r²SCAN, from the optical spectrum run on PtCu3Ga8 (P4/mmm), wavelength: 532, thickness: 10 finished: conduction-electron plasma energy = 6.47 eV
r²SCAN, from the optical spectrum run on Mg2Pd4SnSi (R-3m, rhombohedral) finished: conduction-electron plasma energy = 6.58 eV
r²SCAN+rVV10, from the optical spectrum run on Ca3Pt2AuAs3 (P-6m2, hexagonal), wavelength: 633, thickness: 10 finished: conduction-electron plasma energy = 4.29 eV
r²SCAN+rVV10, from the optical spectrum run on Y3Se2I2 (R-3m, rhombohedral) finished: conduction-electron plasma energy = 3.61 eV
r²SCAN, from the optical spectrum run on VMo11 (Immm, orthorhombic), wavelength: 633, thickness: 10 finished: conduction-electron plasma energy = 7.75 eV
r²SCAN, from the optical spectrum run on AcCdSb (P63/mmc, hexagonal) finished: conduction-electron plasma energy = 2.94 eV
r²SCAN, from the optical spectrum run on beta-niobium hemicarbide finished: conduction-electron plasma energy = 3.20 eV
r²SCAN, from the optical spectrum run on RbNb3S6 (P-3m1), wavelength: 555, thickness: 200 finished: conduction-electron plasma energy = 2.29 eV